In3GaAsBi3 (space group Pmm2) was studied in PET-OMat-S (machine-learned potential), where its bulk modulus K equals 34 GPa.